First-principles data

CCSD(T)//ωB97X-D3(BJ) gives dissociative electron capture by gaseous BCl2Br to give BCl2 + Br⁻ (remark: not checked against measurements) a thermochemical onset at 0 K of 0.97 eV.
CCSD(T)//ωB97X-D3(BJ) gives the gas-phase dissociative electron attachment e⁻ + tBuNHNH2 → NHtBu + NH2⁻ (parent molecule: tert-butylhydrazine) (remark: not checked against measurements) a thermochemical onset at 0 K of 1.95 eV.
ωB97M-V//ωB97X-D3(BJ) gives the electron-induced heterolytic cleavage AlH2F → AlHF⁺ + H⁻ in the gas phase (remark: not checked against measurements) a thermochemical onset at 0 K of 10.50 eV.
ωB97M-V//ωB97X-D3(BJ) predicts that Cl atom elimination from TaCl4(OAc) upon gas-phase electron capture to leave the TaCl3(OAc)⁻ anion (remark: not checked against measurements; a ground state's spin is unsure) has a thermochemical onset at 0 K of 2.19 eV.
B2GP-PLYP-D3(BJ)//ωB97X-D3(BJ) predicts that the gas-phase dissociative ionization e⁻ + SiMe → Si + CH3⁺ + 2 e⁻ (remark: not checked against measurements) has a thermochemical onset at 0 K of 12.67 eV.
r2SCAN-D4//ωB97X-D3(BJ) predicts that dissociative electron capture by gaseous RuI(CO)3 to give Ru(CO)3 + I⁻ (remark: not checked against measurements) has a thermochemical onset at 0 K of -0.53 eV.
ωB97M-V//ωB97X-D3(BJ) gives the gas-phase ion-pair formation e⁻ + Rh(acac)(chd) → Rh(acac)⁻ + chd⁺ + e⁻ (acac: acetylacetonato, chd: 1,3-cyclohexadiene) (remark: not checked against measurements; the double hybrid and the other functionals disagree; a ground state's spin is unsure; spin-contaminated) a thermochemical onset at 0 K of 10.33 eV.
r2SCAN-D4//ωB97X-D3(BJ) gives the gas-phase dissociative ionization e⁻ + GeHMe → GeH + CH3⁺ + 2 e⁻ (remark: not checked against measurements) a thermochemical onset at 0 K of 12.66 eV.